DFT results

According to DFT-r2SCAN, ZnFe2Cr (Cmmm) has an average Bader charge of Cr of 0.26 e, an average Bader charge of Fe of -0.08 e and an average Bader charge of Zn of -0.09 e.
At the r²SCAN+rVV10 level, CuY5Te4 (I4/m) shows an average Bader charge of Y of 1.64 e, an average Bader charge of Cu of -2.25 e and an average Bader charge of Te of -1.49 e.
According to DFT-r2SCAN, Au2ZnBi (P21/m) has an average Bader charge of Au of -0.58 e, an average Bader charge of Zn of 0.59 e and an average Bader charge of Bi of 0.57 e.
According to DFT-r2SCAN, SrSO3 (Pnma) has an average Bader charge of Sr of 1.69 e, an average Bader charge of S of 2.59 e and an average Bader charge of O of -1.43 e.
According to DFT-r2SCAN, Hf4TiRh3 (Pmmm) has an average Bader charge of Hf of 1.22 e, an average Bader charge of Ti of 0.54 e and an average Bader charge of Rh of -1.80 e.
At the DFT-r2SCAN level, CrW2V (P4/mmm) shows an average Bader charge of V of 0.76 e, an average Bader charge of W of -0.50 e and an average Bader charge of Cr of 0.24 e.
At the DFT-r2SCAN level, HfZnN2 (P3m1) shows an average Bader charge of Zn of 1.08 e, an average Bader charge of Hf of 2.43 e and an average Bader charge of N of -1.75 e.
According to r²SCAN+rVV10, C14H12O8Zn2 (I41/a) has an average Bader charge of Zn of 1.43 e, an average Bader charge of H of 0.03 e, an average Bader charge of C of 0.50 e and an average Bader charge of O of -1.27 e.
At the DFT-r2SCAN level, Fe4Er3Ge4 (Immm) shows an average Bader charge of Er of 1.55 e, an average Bader charge of Fe of -0.02 e and an average Bader charge of Ge of -1.14 e.
At the DFT-r2SCAN level, Np2ONS (P3m1) shows an average Bader charge of Np of 2.09 e, an average Bader charge of O of -1.32 e, an average Bader charge of N of -1.59 e and an average Bader charge of S of -1.27 e.
At the DFT-r2SCAN level, MgAg3Al2 (P63/mmc) shows an average Bader charge of Mg of 1.61 e, an average Bader charge of Ag of -1.08 e and an average Bader charge of Al of 0.81 e.
At the DFT-r2SCAN level, Sn2GaSr2 (C2/m) shows an average Bader charge of Sr of 1.33 e, an average Bader charge of Ga of -0.44 e and an average Bader charge of Sn of -1.11 e.